Compound  Space group  System  Functional  Remark  Result  experimental value
Au3AgSn4  R3  -0.5% biaxial strain in the (0001) plane  GGA-PBE  -  lattice parameter along the a axis 8.711 angstrom; c lattice constant 8.351 angstrom; crystal density 10.65 g/cm3; average nearest-neighbor distance 2.890 angstrom; minimum first-shell distance around Ag 2.984 angstrom; largest Ag–ligand distance in the first coordination shell 3.203 angstrom  -
tetragonal TiMoHf2O8  P-4m2  -  PET-OMat-S (machine-learned potential)  -  atomic volume 10.7 Å^3/atom  -
Rh5B4  P63/mmc  +1.2% biaxial strain in the (10-10) plane  GGA-PBEsol  -  E_strained − E_unstrained 2.988 meV per atom; average in-plane normal stress (+ tensile, − compressive) 3.747 GPa  -
rhombohedral CuGaO2 (copper gallium oxide)  R3m  +2.4% biaxial strain in the (10-10) plane, other dimensions held  DFT-LDA  -  average nearest-neighbor distance 1.897 angstrom; minimum first-shell distance around Ga 1.847 angstrom; largest Ga–ligand distance in the first coordination shell 1.965 angstrom  -
fcc Fe  Fm-3m  -  r2SCAN meta-GGA  not the ground state  average DOS within approximately ±0.2 eV of the Fermi level 0.812 states/eV per atom; mean carrier speed at the Fermi energy 4.357 10⁵ m/s; degree of spin polarisation around E_F -68.31 %; maximum site-projected spin moment 2.865 μ_B  ordered moment 0.7 μB (fcc, for Fe, metastable fcc phase)
orthorhombic ordered Ge0.5Si0.5O2  Imm2  -  GGA-PBE  -  electron band mass 0.59 mₑ  -
Ni4GeSi3  R3  -1.2% biaxial strain in the (0001) plane  PET-OMat-S (machine-learned potential)  -  E_strained − E_unstrained 1.951 meV per atom; average in-plane normal stress (+ tensile, − compressive) -2.217 GPa  -
tetragonal NiCoFe2  P4/mmm  +4.5% shear strain between [001] and [100]  GGA-PBEsol  -  average nearest-neighbor distance 2.390 angstrom; minimum first-shell distance around Ni 2.377 angstrom; largest Ni–ligand distance in the first coordination shell 2.885 angstrom  -
tetragonal ZrAl2SrO6  P4/mmm  at 2 GPa  r²SCAN+D3(BJ)  -  electron band mass 0.64 mₑ  -
awaruite (FeNi3)  -  -  r2SCAN meta-GGA  doubtful: it includes the strain energy of another functional's geometry  E_form -0.12 eV atom⁻¹  -
L12 Ir3Zr  Pm-3m  -  r²SCAN+SOC  -  average DOS within approximately ±0.2 eV of the Fermi level 0.650 states/eV per atom; mean carrier speed at the Fermi energy 4.978 10⁵ m/s; arithmetic mean of the Voigt and Reuss shear moduli 162.4 GPa; Hill-averaged Young's modulus 410.1 GPa; elastic stiffness coefficient c11 436.0 GPa; elastic stiffness coefficient c12 214.2 GPa  -
NbW2Ge3Si3  I4mm  +2% biaxial strain in the (100) plane  r2SCAN meta-GGA  -  atomic volume 15.0 Å^3/atom  -
ordered Hg0.5Zn0.5I2  -  free-standing 2D crystal  PBE+D3(BJ)  -  ionisation energy 6.26 eV  -
σ-nickel(II) pyrophosphate  P2_1/c  -1% biaxial strain in the (001) plane  HSEsol  not the ground state  theoretical E_gap 4.90 eV  -
LiAg2Cd  Fm-3m  -  PBEsol+D3(BJ)  doubtful: it includes the strain energy of another functional's geometry  E_form -0.13 eV atom⁻¹  -
WRe3O12  Pmm2  -  rev-vdW-DF2  -  E_form -1.70 eV atom⁻¹  -